According to r2SCAN on HSE06 geometries, a lanthanum-on-hafnium substitution adjacent to a tungsten-on-hafnium substitution in monoclinic HfO2 (P2_1/c, no. 14) (charge +2, spin 1/2, about C1 symmetry, nucleus: W with 7 O at 1.83 to 2.23 Å, part of the defect, 4.6 Å from the atom with the most spin) has a net spin on the atom (in its Voronoi cell) of 0.000 electrons.

According to PBEsol on HSE06 geometries, an arsenic-on-silicon substitution adjacent to a tin-on-silicon substitution in α-quartz SiO2 (charge 0, spin 1/2, about C1 symmetry, nucleus: Si with 4 O at 1.60 to 1.63 Å, 3.18 Å from the atom with the most spin) (remark: this charge is never the stable one) has a net spin on the atom (in its Voronoi cell) of 0.009 electrons.